DFT results

| Compound | Symmetry | Case | Method | Mean transverse normal strain [%] |
|---|---|---|---|---|
| 1T-SiTe2 | - | +1.2% strain applied along the [1-100] axis | r²SCAN+D3(BJ) | -0.425 |
| Ga4TeSe3 | P63mc | +0.5% strain applied along the [1-100] axis | rev-vdW-DF2 | -0.119 |
| Sn2GePb | I-42d | -0.75% strain applied along the [001] axis | DFT-r2SCAN | 0.248 |
| Zn7S5SeTe | R3m | +1% uniaxial strain along [0001] | DFT-HSE06 | -0.212 |